First-principles data

Q: What does HSE06 on r²SCAN geometries give for a Zn atom (bonded to 4 O; 3.25 Å from the defect) at an O vacancy holding two H (charge 0; as two H on metals; the missing O was bonded to 3 In and 1 Ga; nearest metals Ga at 1.9 Å, In at 2.3 Å, In at 2.4 Å, In at 2.8 Å and Zn at 3.3 Å) in amorphous InGaZnO4 of low density (5.53 g/cm³) (remark: such values missed their lab check; a learned potential made the glass; includes a lasting rearrangement of the glass)?
A: The QCC C_Q for Zn-67 is 23.3 MHz.

Q: What does r2SCAN give for a Zn atom (bonded to 4 O; 3.61 Å from the defect) at an O vacancy (charge 0; the missing O was bonded to 2 Ga and 1 Zn; nearest metals Zn at 1.5 Å, Ga at 1.9 Å, Ga at 2.4 Å, Ga at 2.9 Å and Zn at 3.2 Å) in amorphous ternary oxide containing gallium and zinc in a mole ratio of 1 to 2 (remark: such values missed their lab check; a learned potential made the glass; includes a lasting rearrangement of the glass)?
A: The QCC C_Q for Zn-67 is 22.3 MHz and the electric-field-gradient (EFG) asymmetry η is 0.16.

Q: What does r2SCAN give for a Zn atom (bonded to 5 O; 2.60 Å from the defect) at interstitial H (charge +1; as a hydroxyl; nearest metals Zn at 2.5 Å, Ga at 2.5 Å, Zn at 2.5 Å, Zn at 2.6 Å and Ga at 2.8 Å) in amorphous ternary oxide containing gallium and zinc in a mole ratio of 1 to 1 (remark: such values missed their lab check; a learned potential made the glass; includes a lasting rearrangement of the glass; the sign means little, as η is near 1)?
A: The QCC C_Q for Zn-67 is 19.3 MHz and the electric-field-gradient (EFG) asymmetry η is 0.92.

Q: What does LAK on r²SCAN geometries give for a Zn atom (bonded to 4 O; 2.89 Å from the defect) at an O vacancy holding one H (charge +1; as H on metal; the missing O was bonded to 3 Zn; nearest metals Zn at 1.7 Å, Zn at 1.8 Å, Zn at 2.7 Å, Zn at 2.9 Å and Zn at 3.2 Å) in amorphous ternary oxide containing indium and zinc in a mole ratio of 1 to 2 (remark: such values missed their lab check; a learned potential made the glass; the sign means little, as η is near 1)?
A: The QCC C_Q for Zn-67 is -22.8 MHz.

Task: estimate the HSE06 on r²SCAN geometries result for a Zn atom (bonded to 4 O; 3.05 Å from the defect) at interstitial H (charge -1; as a hydroxyl; nearest metals Zn at 2.4 Å, Zn at 2.5 Å, Zn at 2.7 Å, Zn at 2.8 Å and In at 2.8 Å) in amorphous In-Zn oxide (In:Zn = 1:5) (remark: such values missed their lab check; a learned potential made the glass; it may ionize in a larger cell; metals trap two of the electrons, and in HSE06 such forms are almost never as stable as charge +1; includes a lasting rearrangement of the glass).
Answer: QCC C_Q for Zn-67 -29.1 MHz

Q: What does r2SCAN give for a Zn atom (bonded to 4 O at 1.93 to 2.12 Å) in amorphous indium gallium zinc oxide with an atomic ratio of In:Ga:Zn = 1:3:6 (defect-free, quenched sample 8) (remark: such values missed their lab check; a learned potential made the glass)?
A: The QCC C_Q for Zn-67 is 20.0 MHz and the electric-field-gradient (EFG) asymmetry η is 0.81.

Task: estimate the HSE06 on r²SCAN geometries result for a Zn atom (bonded to 4 O at 1.86 to 2.18 Å) in amorphous indium gallium zinc oxide with an atomic ratio of In:Ga:Zn = 10:1:1 (defect-free, quenched sample 7) (remark: such values missed their lab check; a learned potential made the glass).
Answer: QCC C_Q for Zn-67 49.8 MHz

Q: What does LAK on r²SCAN geometries give for a Zn atom (bonded to 4 O; 2.70 Å from the defect) at two interstitial H from a split H2 (charge 0; as one H on metal and a hydroxyl; the metals nearest to either H are Zn at 1.7 Å, Zn at 1.8 Å, In at 2.7 Å, Zn at 2.7 Å and Zn at 2.7 Å) in amorphous indium gallium zinc oxide with an atomic ratio of In:Ga:Zn = 5:1:6 (remark: such values missed their lab check; a learned potential made the glass)?
A: The QCC C_Q for Zn-67 is 19.9 MHz.

Task: estimate the HSE06 on r²SCAN geometries result for a Zn atom (with a share of the trapped electrons; neighbours O at 1.98 and 1.98 Å; H at 1.67 Å; nearest metal In at 2.57 Å; 1.53 Å from the defect) at an O vacancy with one H 2.0 Å away (charge -1; as H on metal; the missing O was bonded to 3 In and 1 Zn; the metals nearest to the vacant site are Zn at 1.5 Å, In at 2.0 Å, In at 2.3 Å, In at 2.8 Å and In at 3.0 Å) in amorphous ternary oxide containing indium and zinc in a mole ratio of 1 to 1 (remark: such values missed their lab check; a learned potential made the glass; it may ionize in a larger cell; metals trap two of the electrons, and in HSE06 such forms are almost never as stable as charge +1).
Answer: QCC C_Q for Zn-67 -9.5 MHz and electric-field-gradient (EFG) asymmetry η 0.37

Task: estimate the HSE06 on r²SCAN geometries result for a Zn atom (bonded to 3 O; to 4 O without the defect; 2.35 Å from the defect) at an O vacancy (charge +2; the missing O was bonded to 1 In and 3 Zn; nearest metals Zn at 2.3 Å, Zn at 2.3 Å, Zn at 2.5 Å, In at 2.5 Å and Zn at 3.1 Å) in amorphous ternary oxide containing indium and zinc in a mole ratio of 1 to 3 (remark: such values missed their lab check; a learned potential made the glass; includes a lasting rearrangement of the glass).
Answer: QCC C_Q for Zn-67 50.4 MHz

Task: estimate the HSE06 on r²SCAN geometries result for a Zn atom (neighbours O at 1.90, 2.03, 2.06 and 2.20 Å; H at 1.73 Å; nearest metal Zn at 2.93 Å; 1.73 Å from the defect) at interstitial H (charge -1; as H on metal; nearest metals Zn at 1.7 Å, Zn at 1.9 Å, In at 2.3 Å, Ga at 2.4 Å and Zn at 3.1 Å) in amorphous indium gallium zinc oxide with an atomic ratio of In:Ga:Zn = 5:1:3 (remark: such values missed their lab check; a learned potential made the glass; usually not the lowest form at this charge).
Answer: QCC C_Q for Zn-67 14.6 MHz and electric-field-gradient (EFG) asymmetry η 0.64

Task: estimate the HSE06 on r²SCAN geometries result for a Zn atom (neighbours O at 1.92, 1.94, 1.96 and 2.09 Å; nearest metal Zn at 2.97 Å; 2.47 Å from the defect) at interstitial H (charge +1; as a hydroxyl; nearest metals Zn at 2.4 Å, Zn at 2.5 Å, Zn at 2.5 Å, In at 2.8 Å and Zn at 2.9 Å) in amorphous In-Zn oxide (In:Zn = 2:1) (remark: such values missed their lab check; a learned potential made the glass).
Answer: QCC C_Q for Zn-67 22.9 MHz and electric-field-gradient (EFG) asymmetry η 0.43

Task: estimate the r2SCAN result for a Zn atom (bonded to 4 O; 2.55 Å from the defect) at interstitial H (charge -1; as a hydroxyl; nearest metals Zn at 2.5 Å, Zn at 2.6 Å, Ga at 2.7 Å, In at 2.9 Å and Zn at 3.0 Å) in amorphous In-Ga-Zn oxide (In:Ga:Zn = 1:1:2) (remark: such values missed their lab check; a learned potential made the glass; metals trap two of the electrons, and in HSE06 such forms are almost never as stable as charge +1; includes a lasting rearrangement of the glass).
Answer: QCC C_Q for Zn-67 18.5 MHz and electric-field-gradient (EFG) asymmetry η 0.74

Task: estimate the r2SCAN result for a Zn atom (bonded to 4 O; to 5 O without the defect; 2.12 Å from the defect) at an O vacancy holding one H (charge +1; as H on metal; the missing O was bonded to 2 In, 1 Ga and 1 Zn; nearest metals Ga at 1.8 Å, Zn at 2.1 Å, In at 2.2 Å, In at 2.5 Å and In at 3.4 Å) in amorphous indium gallium zinc oxide with an atomic ratio of In:Ga:Zn = 3:2:1 (remark: such values missed their lab check; a learned potential made the glass).
Answer: QCC C_Q for Zn-67 18.0 MHz and electric-field-gradient (EFG) asymmetry η 0.63

Task: estimate the r2SCAN result for a Zn atom (bonded to 4 O at 1.88 to 2.14 Å) in amorphous indium gallium zinc oxide with an atomic ratio of In:Ga:Zn = 2:1:3 (defect-free, quenched sample 3) (remark: such values missed their lab check; a learned potential made the glass).
Answer: QCC C_Q for Zn-67 -29.0 MHz and electric-field-gradient (EFG) asymmetry η 0.52

Q: What does LAK on r²SCAN geometries give for a Zn atom (bonded to 4 O; to 5 O without the defect; 2.51 Å from the defect) at an O vacancy (charge +2; the missing O was bonded to 3 In and 2 Zn; nearest metals In at 2.3 Å, Zn at 2.5 Å, In at 2.5 Å, Zn at 2.5 Å and In at 2.6 Å) in amorphous indium gallium zinc oxide with an atomic ratio of In:Ga:Zn = 4:1:1 (remark: such values missed their lab check; a learned potential made the glass; includes a lasting rearrangement of the glass)?
A: The QCC C_Q for Zn-67 is 19.5 MHz.